r2SCAN+rVV10 gives NiNa2F4 in Cmmm, #65 (remark: the magnetic order is undecided) a largest atom-resolved magnetic moment of 1.70 Bohr magnetons, a Js of 0.25 T and a min(E_non-FM) − EFM of 0.0 meV per magnetic atom.
r²SCAN gives Ba4CoOS4 in P4/nmm a theoretical density of 4.54 g/cm^3, an energy relative to the most stable decomposition products of 111 meV per atom and a cohesion energy of 4.83 eV atom⁻¹.